DFT results

Calculations on a freestanding ZrO₂ membrane with (011) faces and 8 cation layers, derived from the polar oIII polymorph (Pca2_1) (spontaneous polarization along c, positive termination gains 1 F⁻ and negative termination has 1 O swapped for F, both per 38 Å²) with one-shot HSE06 on r2SCAN+rVV10 orbitals and geometries (remark: not checked against measurements) yield a surface energy (mean of both faces, relative to the crystal and free HF and H2O at 0 K) of 0.8 J/m², a relative energy (references: monoclinic P21/c bulk, free HF and free H₂O, 0 K) of 303.8 meV per cation and a bulk energy of the parent phase with respect to monoclinic P21/c bulk of 62.4 meV per cation.
With r2SCAN ΔSCF on r2SCAN+rVV10 geometries, we obtain for an N atom (bonded to 2 C and Si) of intact adsorbed SiMe2(NMe2)2 on bare C54-phase TiSi₂(001) (surface coverage 0.64 nm⁻²) (remark: its lab check passed, but had no case like this; the thin slab distorts; the surface is metastable, as it has a lower form; the hole is probably overscreened in this small cell) an E_B(N 1s) (E_F = 0, calibrated to one experimental line) of 399.57 eV.
Calculations on a single F adatom on monolayer WSe2 with transition-state theory on HSE06//r2SCAN+rVV10 with r2SCAN+rVV10's prefactor (remark: the same calculation in r2SCAN+rVV10 missed its lab check on barriers) yield a single-path hopping rate in the most favourable direction at 25 °C of 970000 s⁻¹, a single-path hopping rate in the most favourable direction at 100 °C of 2.1e+07 s⁻¹, a single-path hopping rate in the most favourable direction at 250 °C of 7.2e+08 s⁻¹ and a single-path hopping rate in the most favourable direction at 400 °C of 5.1e+09 s⁻¹.
With rev-vdW-DF2, we obtain for the cyclic fragment cyclo[CH₂CH₂CH₂CH₂CHCH] adsorbed on Si-terminated MoSi₂(112) in its tetragonal form (remark: this method missed its lab check on binding energies) a ΔG of adsorption at 200 °C and a pressure of 10 Pa, harmonic adsorbate model of 0.11 eV, a ΔG of adsorption at 300 °C and a pressure of 10 Pa, harmonic adsorbate model of 0.39 eV and a ΔG of adsorption at 400 °C and a pressure of 10 Pa, harmonic adsorbate model of 0.66 eV.
Calculations on H diffusion along the Σ11 (113)[1-10] symmetric tilt grain boundary in fcc Al with RPBE (remark: the same calculation in r2SCAN missed its lab check) yield an energy of substitutional H relative to the lowest-energy H configuration there of 0.41 eV and an E(H_i) − E(most stable H state there) of 0.00 eV.
Calculations on the reaction Ge2H6 → GeH3* + GeH3* (opening one of the surface's Si-O bonds) on amorphous SiO₂ dried to 1.4 free OH per nm², with strained Si atoms exposed (1.45 nm² periodic slab model) with ωB97M-V//r2SCAN+rVV10 (remark: not checked against measurements; one patch of a glass that a learned potential made; the slab has a lower form) yield an energy of the adsorbed products relative to the separated reactants of -0.69 eV.
Calculations on the reaction CH2C(C)O* → CHC(C)O* + H* on Mo(111) with r2SCAN+rVV10//rev-vdW-DF2 (remark: the same calculation in rev-vdW-DF2 missed its lab check) yield a barrier height from the adsorbed reactant to the transition state of 0.91 eV.
Calculations on a Zn atom (bonded to 4 O at 1.90 to 1.99 Å) in amorphous In-Ga-Zn oxide (In:Ga:Zn = 5:1:3) (defect-free, quenched sample 1) with HSE06 on r2SCAN geometries (remark: such values missed their lab check; a learned potential made the glass) yield an electric quadrupole interaction constant C_Q(⁶⁷Zn) of -16.1 MHz.
Calculations on gaseous Co(EtCp) (name: (ethylcyclopentadienyl)cobalt) with ωB97M-V//ωB97X-D3(BJ) yield an energy of the optimised cation relative to the vertically ionised molecule of -0.04 eV and an energy of the optimised anion relative to the vertically formed anion of -0.05 eV.
With RPBE//rev-vdW-DF2, we obtain for the reaction Rh(CH2CHCH2)(CO)2(g) + 4 O2(g) → Rh(s) + 5 CO2(g) + 5/2 H2(g) (remark: this method missed its lab check, putting depositions too far uphill) a ΔE_elec of reaction of -16.51 eV, a reaction free energy ΔG(T = 200 °C, p_i = 1 bar for each gas) of -17.83 eV, a reaction free energy ΔG(T = 300 °C, p_i = 1 bar for each gas) of -18.04 eV and a reaction free energy ΔG(T = 400 °C, p_i = 1 bar for each gas) of -18.26 eV.
With r2SCAN ΔSCF on r2SCAN+rVV10 geometries, we obtain for a surface Ru atom (bonded to O and 9 Ru, and to N of the adsorbate; 0.9 Å below the adsorbate-free surface's top heavy atom) beside intact adsorbed ZrCp(NMe2)3 on Ru(0001)-(2×2) with 0.25 ML of O in hcp sites (surface coverage 0.99 nm⁻²) (remark: its lab check passed, but had no case like this) an E_B(Ru 3d5/2) (E_F = 0, calibrated to one experimental line) of 280.14 eV, a binding energy offset of the ruthenium 3d5/2 photoemission peak from the substrate's own peak of 0.15 eV, a Ru 3d5/2 CLS in the initial-state approximation, relative to the substrate peak of 0.15 eV and a Ru 3d5/2 core-level shift from the substrate line (final-state part only) of 0.00 eV.
Calculations on gaseous GaHFCl (name: chlorofluorohydridogallium) with r2SCAN-D4//ωB97X-D3(BJ) (remark: this method's mean absolute error is over its lab check's limit) yield an IP_vert of 11.68 eV.
Calculations on the reactant complex of the gas-phase reaction Al(CH3CH(CH3)O)(CH3)2 + SiH(OSiH3)3 → Al(Si(OSiH3)3)(CH3CH(CH3)O)(CH3) + CH4 (singlet; second reactant: a molecular model of a hydride; surface modeled: silica) with PBE0-D3(BJ)//ωB97X-D3(BJ) (remark: not checked against measurements) yield a H_rel (298 K, separated reactants as zero) of -98.4 kJ mol⁻¹.
With r2SCAN with HSE06 band edges, we obtain for an As interstitial defect in B-Ta₂O₅ (remark: a lower state may be missing; such peaks were too low in GaN) a photoluminescence peak energy for radiative recombination of a valence-band hole with the defect in charge state -1 of 2.68 eV.
Calculations on tetrakis(tert-butoxo)hafnium adsorbed on a full inhibitor layer of aniline (bound by aniline → C6H6N* + ½ H2; 5.4 per nm²), less one molecule per cell, on Cu(111) (clean surface) (1.48 nm² periodic slab model) with r2SCAN+rVV10 (remark: not checked against measurements) yield a molecular adsorption energy (negative if bound) of -0.84 eV.
With HSE06 ΔSCF on r2SCAN geometries, we obtain for a Zn atom (with a share of the trapped electrons; neighbours O at 1.94, 1.99 and 2.17 Å; nearest metal In at 2.54 Å; 3.84 Å from the defect) at interstitial H (charge -1; as a hydroxyl; nearest metals Zn at 2.4 Å, In at 2.5 Å, Zn at 2.7 Å, Zn at 2.7 Å and In at 2.9 Å) in amorphous In-Ga-Zn oxide (In:Ga:Zn = 2:1:2) (remark: not checked against measurements; a learned potential made the glass; metals trap two of the electrons, and in HSE06 such forms are almost never as stable as charge +1; includes a lasting rearrangement of the glass; without the cell's charged background, about 0.2 eV higher per unit of positive charge) an E_B(Zn 2p) − ⟨E_B(Zn 2p, defect-free film)⟩ of -0.12 eV.